clean (110) facet of W, reaction [C5H7O2]* + MoOCl4 → Cl* + [C5H7O2]MoOCl3* at a full inhibitor layer of acetylacetone (enol) (bound by Hacac → C5H7O2* + ½ H2; 2.7 per nm²), slab cell with a surface area of 1.48 nm² by r2SCAN+rVV10 (remark: other bonds change too) => Bader charge of the reacting W atom at the transition state 0.25 e, Bader charge of the reacting O atom at the transition state -1.15 e, Bader charge of the reacting Mo atom at the transition state 2.00 e, Bader charge of the reacting Cl atom at the transition state -0.64 e
amorphous In-Zn oxide (In:Zn = 1:3), In atom (bonded to 5 O; to 6 O without the defect; 2.66 Å from the defect) at an O vacancy (charge +2; the missing O was bonded to 2 In and 2 Zn; nearest metals Zn at 1.8 Å, Zn at 2.4 Å, In at 2.6 Å, Zn at 2.6 Å and In at 2.7 Å) by HSE06 on r2SCAN geometries (remark: such values missed their lab check, which had only other elements; a learned potential made the glass) => quadrupole coupling C_Q of ¹¹⁵In 353 MHz
a-SiO2 slab with 4.1 surface OH per nm², reaction [C4H10O3P]* + Ru(dmbd)(CO)3 → [C4H10O3P]Ru(dmbd)(CO)2* + CO (Ru(dmbd)(CO)3 = tricarbonyl(2,3-dimethylbutadiene)ruthenium) at a full inhibitor layer of butylphosphonic acid (bound by BuPO3H2 + OH* → PC4H10O3* + H2O; 3.4 per nm²), in-plane cell area 1.45 nm², pressure of the gas 10 Pa by transition-state theory on ωB97M-V//r2SCAN+rVV10 (remark: not checked against measurements; an unconfirmed saddle; one patch of a glass that a learned potential made; the slab has a lower form; with estimated vibrations) => Arrhenius activation energy of the reaction from the adsorbed state (250 °C) 1.31 eV, log10 of the rate constant of the reaction from the adsorbed state in s⁻¹ (250 °C) 1.0, log10 of the reverse rate constant in s⁻¹ (250 °C) 8.9, log10 of the reaction probability per collision (250 °C) -11.6
Si(001)-2×1 surface with a single subsurface P atom beneath the reactive site, otherwise clean, reaction BH2* → BH* + H* (decomposition of an adsorbed fragment; the group's H moves to a surface Si atom that is three or more bonds from its site, and its B atom bonds to a surface Si atom that is two bonds from its site) at the two atoms of one dimer (Si-BH2 and Si-H), lateral cell area of 2.36 nm² by r2SCAN+rVV10 (remark: this method missed its lab check on barriers; its electronic state is in doubt; the surface rearranged as it relaxed) => activation barrier 1.24 eV, reverse barrier 1.10 eV
theta-Al2O3, pair made of a F-for-O substitution and H at an interstitial site, global-minimum configuration found for each charge state by r2SCAN (remark: the pair may not be bound; not checked against measurements) => relaxation volume (charge +2, Fermi level at the valence band top) 4.4 Å³, relaxation volume (charge +2, Fermi level at the conduction band bottom) 18.8 Å³, slope of the formation energy with tensile biaxial strain in the (001) plane (charge +2, Fermi level at the valence band top) -101 meV/%, slope of the formation energy with tensile strain under uniaxial stress along [100] (charge +2, Fermi level at the valence band top) -18 meV/%
amorphous InGaZnO4 (cooled at 3 K/ps), O atom (bonded to 2 Ga and 1 Zn; 3.11 Å from the defect) at interstitial H (charge -1; as H on metal; nearest metals Zn at 1.7 Å, In at 1.8 Å, In at 2.8 Å, Ga at 3.3 Å and Zn at 3.5 Å) by r2SCAN (remark: not checked against measurements; a learned potential made the glass; usually not the lowest form at this charge; without the cell's charged background, about 0.2 eV higher per unit of positive charge; with the core hole its sign may differ) => initial-state O 1s binding-energy shift (relative to its element's mean in the defect-free film) 0.27 eV, initial-state O 1s binding-energy shift (relative to the same atom without the defect) 0.10 eV
a-In–Ga–Zn–O with cation ratio In:Ga:Zn = 5:1:6, Ga atom (neighbours O at 1.86, 1.87 and 1.88 Å; nearest metal Zn at 2.79 Å; 1.86 Å from the defect) with the most spin in its sphere at an O vacancy (charge +1; the missing O was bonded to 1 In, 1 Ga and 1 Zn; nearest metals Zn at 1.7 Å, Ga at 1.9 Å, In at 2.7 Å, Zn at 3.3 Å and Zn at 3.3 Å) by HSE06 on r2SCAN geometries (remark: not checked against measurements; a learned potential made the glass; it may ionize in a larger cell; this method's Ga and In couplings were 30 to 70% too small in two measured radicals; the isotropic part lacks core polarization; this form is never the stable one in HSE06) => isotropic ⁶⁹Ga hyperfine coupling 1612 MHz, principal ⁶⁹Ga hyperfine value (smallest in size) 1548 MHz, principal ⁶⁹Ga hyperfine value (middle in size) 1551 MHz, principal ⁶⁹Ga hyperfine value (largest in size) 1736 MHz
amorphous indium zinc oxide with an atomic In:Zn ratio of 1:2, O atom (bonded to 2 In and 2 Zn; 1.86 Å from the defect) at interstitial H (charge +1; as a hydroxyl; nearest metals Zn at 2.5 Å, In at 2.5 Å, In at 2.7 Å, In at 2.7 Å and In at 2.8 Å) by r2SCAN (remark: such values missed their lab check; a learned potential made the glass) => quadrupole coupling C_Q of ¹⁷O -3.12 MHz, field-gradient asymmetry η 0.30
H-terminated Si0.75Ge0.25(001)-(2×1) apart from the reaction site, pseudomorphically strained to Si (−1.0%), reaction B2H6(g) → BH3* + BH3(g) (dissociative adsorption) at the two atoms of one dimer (bare Ge and bare Ge), lateral cell area of 2.36 nm² by r2SCAN+rVV10 (remark: one random arrangement of the alloy; the saddle covers only part of the step) => B-Ge distance at the transition state (a bond that the reaction forms) 2.53 Å, B-B distance at the transition state (a bond that the reaction breaks) 1.88 Å, B-H distance at the transition state (a bond that the reaction breaks, shorter of two) 1.34 Å, B-H distance at the transition state (a bond that the reaction breaks, longer of two) 1.76 Å, lower bound on the transition state's imaginary frequency 338 cm-1
diamond cubic Si (Fd-3m), Se on Si's site next to a vacancy of Si, charge 0, spin 1, about C3v symmetry, nucleus: Si with 4 Si at 2.36 Å, 3.96 Å from the atom with the most spin, mean of 3 alike by r2SCAN on HSE06 geometries (remark: the ground state is unsure; the isotropic part lacks core polarization) => isotropic ²⁹Si hyperfine coupling a -11.1 MHz, axial ²⁹Si hyperfine coupling b (A∥ = a + 2b) -1.62 MHz
gas-phase dissociative electron attachment e⁻ + c-C2H4O → C2H3O (SMILES [CH]1CO1) + H⁻, parent molecule: ethylene oxide by r2SCAN-D4//ωB97X-D3(BJ) (remark: not checked against measurements) => thermochemical threshold energy at 0 K 3.52 eV
gas-phase reaction AlMe3(C2H4) → AlMe3 + C2H4 by PBE0-D3(BJ) (remark: this method missed its lab check; a ligand is only loosely held) => bond dissociation enthalpy at 298 K 34.6 kJ/mol, reaction entropy at 298 K and 1 bar 141 J/(mol K)